DFT results

Calculations on TlNaSb2Se4 in C2/m with PBEsol yield a calculated energy band gap of 0.2 eV.